titanium carbide (Ti₈C₅) (R3̄m, #166), point defect B(C) (site 2 of 3), 1 in 10 by PBEsol -> density of states within about 0.4 eV of the Fermi energy 0.531 states/eV per atom
Na2Al2SiGe (P4mm) by LDA -> density of states within about 0.4 eV of the Fermi energy 0.169 states/eV per atom
ordered W₀.₁₂₅Mo₀.₈₇₅N (Pmm2, #25), neutral point defect V(N) (site 3 of 4), 32-atom cell by r2SCAN -> density of states within about 0.4 eV of the Fermi energy 0.382 states/eV per atom
ordered Ta₁.₅Nb₁.₅CN₂ (Cm, #8), point defect Si(C) (next to 4 Nb and 2 Ta), 16.7% Si by AM05 -> density of states within about 0.4 eV of the Fermi energy 0.358 states/eV per atom
ordered Hf₀.₂₅Zr₀.₅Ti₀.₂₅Si (Pm, #6), point defect Mo(Ti), 1 in 4 by r2SCAN -> density of states within about 0.4 eV of the Fermi energy 0.344 states/eV per atom
MoSiC₂ (R3m, #160), point defect Ga(Si), 1 in 7 by r2SCAN (remark: doubtful: the average over energy may be far from the value at the Fermi level itself, and can even change the other way) -> density of states within about 0.4 eV of the Fermi energy 0.376 states/eV per atom
ReMoS2Te2 (P3m1), Sb substituting for Te (next to 3 Re), 1 in 8 by rSCAN -> density of states within about 0.4 eV of the Fermi energy 0.298 states/eV per atom
ordered W₀.₅Mo₀.₅N (P3m1, #156) by r2SCAN -> density of states within about 0.4 eV of the Fermi energy 0.346 states/eV per atom